crystal	symmetry	system	functional	remark	¹⁰³Rh isotropic hyperfine parameter a [MHz]	anisotropic ¹⁰³Rh hyperfine constant b (A∥ = a + 2b) [MHz]
HZO	Pc, No. 7	Rh atom occupying a Hf lattice site (Rh_Hf), polar orthorhombic phase, Hf and Zr in alternate (001) planes, charge -2, spin 1/2, about C1 symmetry, nucleus: Rh with 5 O at 2.08 to 2.26 Å, part of the defect and with the most spin	DD-PBE0 on HSE06 geometries	transition-metal guests' couplings missed their lab check; the orbital term is left out, and may be large	4.45	-23.4
baddeleyite-type hafnium oxide	-	Rh atom occupying a Hf lattice site (Rh_Hf), charge -2, spin 1/2, about C1 symmetry, nucleus: Rh with 5 O at 2.02 to 2.20 Å, part of the defect and with the most spin	r²SCAN on HSE06 geometries	transition-metal guests' couplings missed their lab check; the orbital term is left out, and may be large	55.9	-22.5